Calculated properties

Compound, Case, Method, Rise of the CuCl (at 20.61 fs) [Å], Rise of the CuCl (at 37.28 fs) [Å], Rise of the CuCl (at 63.94 fs) [Å], Rise of the CuCl (at 90.71 fs) [Å], Rise of the CuCl (at 130.9 fs) [Å], Rise of the CuCl (at 184.48 fs) [Å]
"(110) surface of copper, initially bare, with 1.4 chlorine atoms added per square nanometer", "recoil ejection of CuCl from the surface, kick along the outward normal to the group CuCl as a whole with ligands that it shared with its neighbours, which has 7 Cu-Cu and 1 Cl-Cu bonds to the surface and whose Cu lies 1.83 Å below the highest atom, 0.72 nm² cell at 0 K, one trajectory after a recoil of 4.452 eV", r2SCAN molecular dynamics, 0.590, 1.01, 1.57, 2.03, 2.55, 3.03